Fe3Ni2 in Fmmm, No. 69, under biaxial strain of +1% in the (001) plane, other dimensions fixed by GGA-PBEsol => computed energy gap 0.0 eV
RhAgCuAl in F-43m, No. 216 by GGA-PBE => electronic density of states near the Fermi level (within about 0.2 eV) 0.458 states/eV per atom, mean carrier speed at the Fermi energy 6.739 10⁵ m/s
MgCd2ZnS4 in P3m1, on the lattice of MgCd2ZnSe4 by HSE06@PBE => computed energy gap 2.2 eV
4H-SiC in P63mc by GW (G0W0@PBE) => computed smallest direct gap 4.314 eV [experiment: SiC (cubic, F-43m): smallest direct gap 6.0 eV (300 K)]
Be12Ta in I4/mmm, No. 139 by GGA-PBE => compression modulus 138 GPa
CdGeN2 in R3m, No. 160 by GGA-PBEsol => volume per atom 14 Å3/atom
SnGe3Si2N8 in Pm, No. 6, under +3% shear between [010] and [001] by PET-OMAD-S (machine-learned potential) => ΔE vs. the undeformed cell 1.635 meV atom⁻¹, shearing stress 1.449 GPa
wurtzite GaN in P63mc, +2% biaxial strain in the (0001) plane by PET-OMAD-S (machine-learned potential) => ΔE vs. the undeformed cell 11.21 meV atom⁻¹, half-trace of the in-plane stress tensor (compression negative) 7.549 GPa
WMo2ReS8 in P3m1 by PBE+D3(BJ) => volume per atom 17 Å3/atom
MoRuSe2Te2 in P2/m, at 1 GPa by rVV10 => electronic density of states near the Fermi level (within about 0.2 eV) 0.446 states/eV per atom
SnGePCl, two-dimensional (2D) nanosheet, biaxial strain ε_∥ = +2.25% by LAK (remark: doubtful) => directionally averaged hole effective mass (harmonic mean) 0.406 m_0
CuSnO2 in P4mm, No. 99 by PBE+D3(BJ) => frequency of the lowest Γ-point optical mode (negative values denote imaginary frequencies) 147.5 cm⁻¹
CdH2O2, two-dimensional (2D) nanosheet by r²SCAN => electron affinity 1.8 eV
Gd2TiAlO6 in P4/mmm, No. 123 by GGA-PBEsol => lattice constant a 5.345 Å, length of lattice vector c 3.805 Å, density 7.415 g/cc, nearest-neighbor distance averaged over all atoms 2.029 Å
In2AlP2As in Imm2, No. 44, ε_[010] = -3%, uniaxial by GLLB-SC => directionally averaged hole effective mass (harmonic mean) 0.253 m_0
ZrSiC2 in P63mc, No. 186 by PET-OMat-S (machine-learned potential) (remark: without LO-TO splitting) => ω_max(Γ) 775 cm⁻¹
Be3ZnO4 in Amm2, No. 38, under +2.4% shear between [001] and [010] by RPBE => directionally averaged hole effective mass (harmonic mean) 1.353 m_0
In2GaP3 in Cm, No. 8 by LDA => volume per atom 23 Å3/atom
Li2TaSbO6 in R3, No. 146 by HSE06@PBE => computed energy gap 5.0 eV
Ge-II by GFN1-xTB (tight binding) => frequency of the lowest Γ-point optical mode (negative values denote imaginary frequencies) 67.67 cm⁻¹
SnSi5C6 in C2, +1.6% biaxial strain in the (100) plane by GGA-PBEsol => average electron effective mass 0.29 m_0
Cd2HgZnS4 in P3m1, No. 156 by GGA-PBE => volume per atom 25 Å3/atom
PdO2 in I41/amd by LDA => electronic density of states near the Fermi level (within about 0.2 eV) 0.568 states/eV per atom
CeSb in Fm-3m, -1% biaxial strain in the (001) plane by GGA-PBEsol => density 7.245 g/cc, nearest-neighbor distance averaged over all atoms 3.097 Å, shortest Ce nearest-neighbour distance 3.097 Å, longest Ce bond length in the first coordination shell 3.129 Å, out-of-plane strain normal to (001) 0.043 %
ZrTaNbN3 in Amm2, No. 38, ε_[100] = -1.5%, uniaxial by GGA-PBEsol => volume per atom 11 Å3/atom
Cu2NiSn in Pm, No. 6 by GGA-PBE => electronic density of states near the Fermi level (within about 0.2 eV) 0.431 states/eV per atom
SrNi2Ge2 in I4/mmm, No. 139 by CHGNet 0.3.0 (machine-learned potential) => volume per atom 18 Å3/atom
TiReSe4 in P-6m2, No. 187 by PBE+D3(BJ) => electronic density of states near the Fermi level (within about 0.2 eV) 0.678 states/eV per atom, DOS spin polarization near E_F 23.73 %, maximum site-projected spin moment 0.263 μ_B
zinc-blende GeC in F-43m, No. 216, (001)-plane biaxial strain: +2% by GGA-PBEsol => directionally averaged hole effective mass (harmonic mean) 0.339 m_0, ΔE vs. the undeformed cell 10.11 meV atom⁻¹, half-trace of the in-plane stress tensor (compression negative) 6.728 GPa
Sb4S3SeTe2, two-dimensional (2D) nanosheet, uniaxially strained by +1% along a shortest lattice vector by GGA-PBEsol => lattice constant a 4.055 Å, unit-cell parameter b 6.923 Å, nearest-neighbor distance averaged over all atoms 2.766 Å, height difference Δz between the highest and lowest atoms 6.920 Å, shortest Se nearest-neighbour distance 2.778 Å, longest Se bond length in the first coordination shell 2.802 Å
Ge3Hf3N8 in P-6 by LDA => E_form -0.9 eV/atom
CdCu3S4 in P4mm, on the lattice of CdSn3S4 by LDA => electronic density of states near the Fermi level (within about 0.2 eV) 0.563 states/eV per atom